First-principles data

formula; symmetry; functional; result
Sr3Mg2In; #164; DFT-r2SCAN; "interband ε2 (0.5 eV) 68; interband ε2 (0.75 eV) 21; interband ε2 (1 eV) 15; interband ε2 (1.25 eV) 13; interband ε2 (1.5 eV) 16; interband ε2 (2 eV) 15"
ZnInSn2; #123; DFT-r2SCAN; "interband ε2 (3 eV) 6.0; interband ε2 (5 eV) 1.3"